Relaxed structures from a DFT study of interstitial H near the interface of amorphous Al2O3 on β-Ga2O3(-201)

They can include metastable forms and reference structures, such as a clean host or a free molecule. Learned potentials proposed many of the starting structures, and made any amorphous part.

A periodic cell (Al96Ga120HO324, net moment 1 μB), relaxed in HSE06:
541
Lattice="10.9108 10.5813 0 -10.2616 10.5813 0 0 0 25.3893" pbc="T T T"
Al 0.465 9.942 0.026
Al 0.782 20.521 0.026
Ga -4.618 8.689 0.111
Ga 5.965 8.687 0.115
Ga 3.669 6.661 0.219
Ga 3.994 17.244 0.214
Ga -0.396 12.854 0.324
Ga -0.716 2.255 0.353
Ga 1.681 4.237 0.441
Ga -2.422 10.731 0.43
Ga 8.151 10.731 0.417
Ga 2.007 14.819 0.436
O 3.368 4.857 0.819
O -5.144 6.949 0.769
O 5.441 6.945 0.772
O 3.693 15.44 0.814
O -2.983 9.082 1.024
O 7.603 9.081 1.023
O 0.981 2.671 1.078
O 0.395 5.519 1.069
O -5.829 9.956 1.105
O 4.762 9.957 1.103
O 1.302 13.254 1.07
O 0.709 16.091 1.056
O -2.197 6.138 1.167
O -0.665 11.055 1.171
O 9.913 11.05 1.172
O -6.387 12.488 1.247
O 4.205 12.493 1.238
O -4.069 14.596 1.171
O 6.528 14.601 1.159
O -1.877 16.712 1.16
O 2.609 7.694 1.294
O -0.1 8.496 1.317
O -8.745 10.429 1.32
O 1.847 10.429 1.32
O -3.614 12.016 1.265
O 6.972 12.018 1.262
O 2.932 18.274 1.291
O 0.222 19.077 1.314
O -1.774 3.388 1.416
O -1.457 13.966 1.412
Ga -4.14 5.893 2.01
Ga -3.815 16.47 2.012
Ga -5.928 14.347 2.086
Ga 4.658 14.347 2.079
Ga -1.9 8.031 2.182
Ga -7.377 9.279 2.164
Ga 3.213 9.281 2.163
Ga -8.191 12.185 2.233
Ga 2.391 12.187 2.225
Ga 1.357 17.773 2.246
Ga -1.576 18.61 2.179
Ga 1.035 7.195 2.252
Ga -5.2 11.378 2.42
Ga 5.389 11.378 2.415
Ga -1.213 4.951 2.479
Ga -2.997 13.484 2.485
Ga 7.59 13.485 2.478
Ga -0.888 15.529 2.469
Ga 0.253 10.115 2.625
Ga 0.577 20.693 2.626
O 4.929 5.319 3.117
O -3.477 7.369 3.14
O 7.111 7.368 3.139
O 3.077 13.8 3.149
O 5.253 15.899 3.111
O 2.754 3.219 3.156
O -0.697 6.719 3.264
O -6.952 10.969 3.303
O 3.637 10.973 3.298
O -4.762 13.107 3.34
O 5.825 13.11 3.334
O -0.372 17.298 3.257
O -2.923 4.64 3.362
O 2.069 6.034 3.433
O -6.303 8.188 3.418
O 4.285 8.191 3.419
O 1.479 8.837 3.413
O -1.338 9.459 3.444
O 9.248 9.456 3.444
O -2.598 15.221 3.362
O 2.393 16.613 3.426
O 1.804 19.416 3.411
O 0.615 1.083 3.479
O -4.136 10.257 3.51
O 6.452 10.259 3.508
O 0.942 11.666 3.479
O -0.069 3.932 3.571
O -1.942 12.349 3.603
O 8.645 12.351 3.601
O 0.254 14.513 3.566
Ga 3.78 6.501 3.957
Ga -4.605 8.538 4.013
Ga 5.984 8.539 4.011
Ga 4.103 17.079 3.954
Ga 1.654 4.362 4.07
Ga -0.259 12.85 4.148
Ga 1.976 14.942 4.066
Ga -0.584 2.269 4.15
Ga -2.474 10.687 4.158
Ga 8.113 10.687 4.155
Ga -0.827 6.879 5.137
Ga -0.502 17.459 5.132
Ga -3.022 4.765 5.211
Ga -7.065 11.099 5.161
Ga 3.522 11.099 5.156
Ga -4.88 13.226 5.199
Ga 5.707 13.226 5.195
Ga -2.697 15.347 5.211
Ga 1.384 8.953 5.253
Ga 1.709 19.533 5.252
O -1.318 5.205 5.726
O 0.855 7.277 5.74
O -7.516 9.428 5.748
O 3.071 9.43 5.747
O -5.364 11.537 5.717
O 5.223 11.538 5.713
O 7.402 13.661 5.75
O -0.993 15.786 5.724
O 1.179 17.856 5.737
O -3.184 13.662 5.751
O 1.501 4.484 5.936
O 3.674 6.601 5.866
O -4.718 8.703 5.897
O 5.869 8.704 5.896
O 1.826 15.064 5.932
O 3.997 17.181 5.862
O -0.71 2.387 5.999
O -4.168 5.955 5.958
O -1.97 8.051 5.959
O 0.213 10.162 5.995
O -2.572 10.836 5.999
O 8.016 10.836 5.997
O -8.192 12.29 5.977
O 2.395 12.289 5.975
O -0.385 12.969 5.998
O -6.029 14.416 5.956
O 4.558 14.416 5.952
O -3.843 16.536 5.959
O -1.644 18.63 5.957
O 0.539 20.742 5.994
Ga 4.856 5.381 6.948
Ga -6.484 8.35 6.941
Ga 4.103 8.35 6.941
Ga 5.18 15.962 6.946
Ga 0.506 1.134 6.99
Ga 2.683 3.251 6.979
Ga -0.294 4.142 6.99
Ga 1.903 6.232 6.959
Ga -3.529 7.488 6.961
Ga 7.058 7.488 6.961
Ga -1.351 9.588 6.991
Ga 9.236 9.587 6.989
Ga -4.328 10.482 6.977
Ga 6.259 10.482 6.974
Ga 0.832 11.716 6.989
Ga -2.153 12.609 7.017
Ga 8.433 12.608 7.016
Ga 3.008 13.832 6.976
Ga 0.03 14.723 6.988
Ga 2.228 16.812 6.956
O 2.526 7.785 7.949
O 2.85 18.364 7.947
O 0.919 2.904 7.998
O -1.857 3.577 8.007
O 3.107 5.027 7.991
O 0.347 5.664 7.998
O -5.308 7.126 7.978
O 5.279 7.127 7.978
O -3.127 9.231 7.994
O 7.46 9.231 7.992
O -5.872 9.895 7.971
O 4.715 9.895 7.97
O -0.945 11.362 8.008
O 9.641 11.361 8.007
O -3.718 12.03 8
O 6.869 12.03 7.998
O 1.244 13.485 7.996
O -1.532 14.159 8.007
O 3.432 15.607 7.989
O 0.673 16.245 7.996
O -2.498 6.424 8.22
O -0.312 8.523 8.225
O -8.715 10.644 8.222
O 1.871 10.645 8.222
O -6.535 12.771 8.214
O 4.051 12.771 8.212
O -4.366 14.901 8.218
O 6.22 14.901 8.216
O -2.173 17.005 8.22
O 0.013 19.103 8.223
Ga -3.008 4.763 8.806
Ga -0.806 6.849 8.795
Ga 1.385 8.961 8.774
Ga -7.019 11.087 8.764
Ga 3.567 11.087 8.763
Ga -4.856 13.228 8.793
Ga 5.731 13.228 8.791
Ga -2.683 15.344 8.806
Ga -0.48 17.43 8.793
Ga 1.71 19.542 8.774
Ga -5.407 7.249 9.846
Ga 5.179 7.249 9.847
Ga 0.797 3.04 9.859
Ga 2.988 5.149 9.862
Ga -3.231 9.359 9.858
Ga 7.356 9.359 9.857
Ga -1.059 11.488 9.866
Ga 9.528 11.487 9.865
Ga 1.122 13.621 9.857
Ga 3.313 15.729 9.86
O 0.314 1.354 10.405
O 2.498 3.466 10.404
O 4.68 5.583 10.432
O -3.718 7.681 10.421
O 6.869 7.681 10.421
O -1.541 9.805 10.414
O 9.046 9.804 10.413
O 0.638 11.936 10.404
O 2.822 14.047 10.402
O 5.004 16.164 10.43
O -0.361 4.232 10.639
O -6.57 8.432 10.626
O 4.016 8.432 10.626
O 1.265 9.085 10.634
O -4.39 10.565 10.619
O 6.197 10.565 10.618
O -7.131 11.213 10.625
O 3.456 11.212 10.624
O -2.215 12.686 10.641
O 8.372 12.686 10.64
O -0.036 14.813 10.637
O 1.59 19.666 10.633
O -3.105 4.888 10.673
O 1.838 6.333 10.673
O -0.91 6.985 10.661
O -4.959 13.348 10.657
O 5.628 13.347 10.655
O -2.781 15.47 10.673
O 2.163 16.914 10.672
O -0.584 17.566 10.66
Ga -5.939 9.98 11.626
Ga 4.648 9.98 11.625
Ga -8.903 10.858 11.628
Ga 1.684 10.858 11.627
Ga -3.775 12.106 11.648
Ga 6.812 12.105 11.647
Ga -1.914 3.653 11.658
Ga 0.264 5.762 11.687
Ga -2.691 6.63 11.713
Ga 2.462 7.87 11.665
Ga -0.496 8.734 11.667
Ga -6.724 12.99 11.665
Ga 3.863 12.99 11.663
Ga -1.589 14.235 11.658
Ga -4.558 15.109 11.712
Ga 6.029 15.109 11.71
Ga 0.589 16.343 11.685
Ga -2.366 17.211 11.712
Ga 2.787 18.451 11.664
Ga -0.171 19.314 11.666
O 0.119 10.291 12.619
O -8.276 12.393 12.63
O 2.311 12.393 12.628
O 0.444 20.872 12.619
O -4.262 6.071 12.697
O -2.06 8.179 12.657
O -7.707 9.61 12.668
O 2.879 9.61 12.668
O -5.527 11.755 12.717
O 5.06 11.754 12.715
O -3.329 13.88 12.739
O 7.258 13.88 12.738
O -6.134 14.542 12.659
O 4.453 14.542 12.656
O -3.937 16.652 12.699
O -1.735 18.76 12.656
O -0.87 2.58 12.837
O -1.463 5.418 12.774
O 0.686 7.539 12.788
O -4.901 8.913 12.839
O 5.685 8.913 12.838
O -2.739 11.029 12.843
O 7.848 11.029 12.842
O -0.546 13.162 12.837
O -1.139 15.999 12.773
O 1.011 18.12 12.786
O 1.3 4.678 12.859
O 1.625 15.259 12.856
O 3.466 6.845 12.956
O 3.792 17.426 12.954
Ga 0.824 3 13.392
Ga -3.218 9.354 13.416
Ga 7.369 9.354 13.416
Ga -1.041 11.483 13.35
Ga 9.546 11.483 13.35
Ga 1.149 13.581 13.389
Ga 2.968 5.15 13.458
Ga -5.421 7.272 13.466
Ga 5.165 7.273 13.465
Ga 3.293 15.731 13.455
Al -7.79 9.732 14.436
Al 2.796 9.732 14.436
Al -5.59 11.791 14.522
Al 4.997 11.79 14.52
Al -3.369 13.96 14.536
Al 7.217 13.961 14.536
Al -1.439 5.494 14.597
Al 0.563 7.645 14.602
Al -1.115 16.076 14.596
Al 0.888 18.226 14.6
O -6.134 10.153 14.94
O 4.452 10.153 14.939
O -3.962 12.341 15
O 6.625 12.341 14.999
O -2.036 3.875 15.075
O 0.194 5.978 15.117
O -8.962 10.823 15.146
O 1.625 10.824 15.145
O -1.712 14.457 15.075
O 0.519 16.559 15.115
O 0.741 2.903 15.218
O 2.164 8.239 15.159
O -1.172 11.561 15.186
O 9.415 11.562 15.186
O 1.065 13.484 15.215
O -4.589 15.108 15.213
O 5.998 15.11 15.211
O 2.489 18.821 15.158
O 2.882 5.039 15.265
O -2.564 6.676 15.317
O -5.236 7.373 15.31
O 5.349 7.374 15.31
O -3.316 9.492 15.257
O 7.271 9.491 15.256
O 3.208 15.621 15.262
O -2.239 17.256 15.317
O -0.597 8.758 15.403
O -6.731 12.887 15.366
O 3.856 12.887 15.362
O -0.272 19.339 15.4
Al -4.142 6.068 15.917
Al -3.819 16.651 15.915
Al -8.405 12.288 16.01
Al 2.184 12.29 16.007
Al -2.949 11.255 16.114
Al 7.637 11.257 16.114
Al -6.198 14.478 16.107
Al 4.39 14.478 16.105
Al -0.937 2.731 16.21
Al -5.015 9.054 16.165
Al 5.57 9.055 16.165
Al -0.083 10.358 16.174
Al 10.502 10.357 16.174
Al -0.61 13.313 16.209
Al 1.37 5.163 16.45
Al -2.123 8.296 16.429
Al 8.462 8.3 16.427
Al 1.697 15.745 16.448
Al 2.34 8.318 16.963
Al 2.664 18.899 16.962
O 0.113 1.372 17.122
O -4.619 10.707 17.059
O 5.968 10.708 17.056
O 0.436 11.955 17.122
O -2.286 12.841 17.059
O 8.302 12.84 17.062
O -0.089 4.171 17.183
O -1.864 10.21 17.239
O 8.723 10.208 17.235
O 0.238 14.753 17.181
O 1.506 6.791 17.345
O -3.83 8.084 17.339
O 6.756 8.084 17.34
O -6.635 9.046 17.253
O 3.952 9.047 17.254
O 1.832 17.373 17.343
O 2.668 4.194 17.438
O -3.655 5.252 17.393
O 2.993 14.773 17.432
O -3.336 15.837 17.394
O 1.041 9.462 17.452
O -7.658 11.609 17.547
O 2.93 11.612 17.544
O 1.363 20.04 17.454
O -1.275 7.194 17.706
O -5.162 14.103 17.67
O 5.425 14.103 17.668
O -0.95 17.78 17.704
Al -6.169 10.714 17.911
Al 4.419 10.719 17.911
Al -3.286 13.989 18.071
Al 7.303 13.987 18.081
Al -9.185 11.007 18.287
Al 1.403 11.01 18.285
Al -2.379 5.948 18.36
Al -2.055 16.536 18.356
Al 3.822 4.124 18.733
Al 0.329 7.419 18.69
Al 4.146 14.703 18.729
Al 0.655 18.006 18.688
Al -2.467 11.119 18.82
Al 8.118 11.123 18.817
Al -0.366 4.107 18.913
Al -0.036 14.694 18.911
O -2.117 4.259 18.97
O -1.79 14.844 18.956
Al -3.955 8.273 19.111
Al 6.632 8.276 19.112
O -3.637 12.503 19.167
O 6.95 12.5 19.164
O 0.117 5.746 19.556
O 2.108 7.906 19.627
O 0.445 16.332 19.554
O 2.433 18.49 19.624
O 4.177 5.565 19.678
O -3.106 6.807 19.72
O -5.661 8.344 19.707
O 4.927 8.344 19.712
O -3.038 9.633 19.706
O 7.549 9.637 19.704
O -5.896 11.021 19.662
O 4.692 11.025 19.66
O 4.502 16.147 19.667
O -2.776 17.392 19.721
O 0.462 2.877 19.859
O -0.281 8.583 19.92
O -1.125 11.269 19.901
O 9.465 11.271 19.892
O 0.782 13.461 19.862
O 0.042 19.167 19.924
O -9.101 10.757 19.956
O 1.485 10.756 19.953
O -6.774 13.523 20.004
O 3.809 13.524 19.999
Al 3.613 7.183 20.122
Al 3.937 17.76 20.115
Al -5.055 12.633 20.275
Al 5.539 12.65 20.276
Al 1.935 3.069 20.82
Al 1.231 9.104 20.843
Al -6.175 9.709 20.793
Al 4.415 9.717 20.793
Al 2.26 13.653 20.818
Al 1.555 19.684 20.847
Al -0.063 1.276 20.904
Al -1.526 9.603 20.866
Al 9.059 9.614 20.866
Al 0.266 11.852 20.91
O -4.462 14.298 20.977
O 6.13 14.3 20.974
H -2.557 14.047 21.145
Al 0.32 5.818 21.304
Al 5.352 15.881 21.344
Al 0.659 16.415 21.302
Al 5.026 5.309 21.354
Al -2.601 6.495 21.393
Al -2.266 17.091 21.396
O 1.661 4.658 21.668
O 1.993 15.246 21.664
O -1.351 5.235 21.835
O -6.492 6.867 21.797
O 4.096 6.869 21.806
O -7.672 9.429 21.765
O 2.916 9.426 21.763
O -1.938 8.028 21.919
O 0.015 10.228 21.917
O -1 15.862 21.856
O -1.621 18.63 21.924
O 0.336 20.826 21.919
O 1.568 1.827 21.956
O 0.904 7.315 22.003
O -4.857 12.057 21.977
O 5.723 12.057 21.972
O 1.903 12.406 21.951
O 1.237 17.914 22.003
O -4.179 6.241 22.075
O 6.413 6.243 22.073
O -5.044 9.32 22.079
O 5.543 9.325 22.083
O -1.092 2.212 22.243
O -2.442 10.533 22.332
O 8.142 10.556 22.324
O -0.739 12.769 22.263
Al 6.483 10.654 22.749
O 4.279 4.406 22.765
Al -5.103 7.648 22.82
Al 5.487 7.652 22.824
Al -4.103 10.646 22.752
Al -4.674 13.709 22.788
Al 5.926 13.716 22.761
O 4.611 14.993 22.769
Al -1.702 3.736 22.903
Al -1.419 14.306 22.855
Al 2.637 4.759 23.17
Al -0.995 11.213 23.22
Al 9.585 11.229 23.215
Al 2.968 15.342 23.167
O -3.4 3.695 23.492
O -3.103 14.282 23.533
Al -7.488 9.408 23.554
Al 3.104 9.412 23.553
Al 1.727 1.72 23.679
Al 0.975 7.372 23.733
Al -1.961 8.299 23.665
Al 2.054 12.302 23.674
Al 1.296 17.952 23.735
Al -1.637 18.879 23.672
O -3.67 7.971 23.982
O 6.916 7.97 23.987
O 2.047 3.41 24.149
O -7.222 11.11 24.104
O 3.374 11.115 24.1
O 2.372 13.992 24.145
O 2.195 6.135 24.213
O -0.724 7.044 24.239
O -6.322 8.159 24.181
O 4.269 8.165 24.185
O 2.516 16.716 24.211
O -0.403 17.622 24.241
O 1.53 8.949 24.264
O 1.847 19.531 24.265
O 0.231 1.028 24.361
O -0.848 4.156 24.412
O -1.165 9.721 24.405
O 9.412 9.73 24.402
O 0.564 11.601 24.361
O -5.012 12.986 24.422
O 5.592 12.997 24.407
O -0.551 14.712 24.392
O -4.411 10.49 24.499
O 6.193 10.5 24.502
O -2.013 12.24 24.682
O 8.581 12.255 24.684
Al 4.81 11.552 25.145
Al 7.139 13.457 25.147
Al -5.789 11.538 25.154
Al -3.459 13.445 25.164
Al -1.006 5.664 25.299
Al -0.696 16.224 25.282
